Simulation summary

(10-10)-oriented CrPdP surface (P-62m, no. 189), 21.9 Å film / DFT-r2SCAN / mean density of states in a window of roughly ±0.2 eV centred on EF: 0.312 states/eV per atom / spin polarization near EF: 16.31 % / highest spin magnetic moment among all atomic sites: 3.516 μ_B